DFT results

beta-Ga2O3 (C2/m), H on O's site, threefold (two tetrahedral Ga neighbors) O site, charge +1, no free-carrier scattering, 1e20 defects/cm³ | HSE06 (partly with r²SCAN force constants) + T-matrix and Boltzmann transport (remark: the same calculation in r2SCAN missed its lab check on dopants that give free carriers; the longest shear waves are probably too slow) | mean phonon-defect scattering rate from the mass change alone (1 THz) 0.0033 ns⁻¹
zinc oxide (ZnO), As substituting for Zn, +3 charge state, 1 × 10²⁰ defects per cm³, excluding phonon scattering by free carriers | PBEsol (partly with r²SCAN force constants) + T-matrix and Boltzmann transport (remark: the same calculation in r2SCAN missed its lab check on dopants that give free carriers) | mean phonon-defect scattering rate from the mass change alone (1.5 THz) 0.024 ns⁻¹ | mean phonon-defect scattering rate from the mass change alone (2 THz) 0.10 ns⁻¹ | mean phonon-defect scattering rate from the mass change alone (3 THz) 1.3 ns⁻¹ | mean phonon-defect scattering rate from the mass change alone (4 THz) 1.4 ns⁻¹
aluminum antimonide (AlSb), Te substituting for Sb, +1 charge state, 1 × 10²⁰ defects per cm³, excluding phonon scattering by free carriers | PBEsol (partly with r²SCAN force constants) + T-matrix and Boltzmann transport (remark: the same calculation in r2SCAN missed its lab check on dopants that give free carriers) | mean phonon-defect scattering rate from the mass change alone (0.5 THz) 0.00020 ns⁻¹ | mean phonon-defect scattering rate from the mass change alone (1 THz) 0.0046 ns⁻¹ | mean phonon-defect scattering rate from the mass change alone (1.5 THz) 0.075 ns⁻¹ | mean phonon-defect scattering rate from the mass change alone (2 THz) 0.24 ns⁻¹ | mean phonon-defect scattering rate from the mass change alone (3 THz) 0.12 ns⁻¹
3C-silicon carbide (#216), Cu substituting for C, defect charge +3, off-center Cu resembling an interstitial next to a vacancy, scattering by free carriers excluded, 1e20 defects per cm³ | r²SCAN + T-matrix and Boltzmann transport (remark: this method missed its lab check on dopants that give free carriers) | mean phonon-defect scattering rate from the mass change alone (2 THz) 0.25 ns⁻¹ | mean phonon-defect scattering rate from the mass change alone (3 THz) 1.6 ns⁻¹ | mean phonon-defect scattering rate from the mass change alone (4 THz) 7.1 ns⁻¹ | mean phonon-defect scattering rate from the mass change alone (6 THz) 110 ns⁻¹ | mean phonon-defect scattering rate from the mass change alone (8 THz) 130 ns⁻¹ | mean phonon-defect scattering rate from the mass change alone (12 THz) 53 ns⁻¹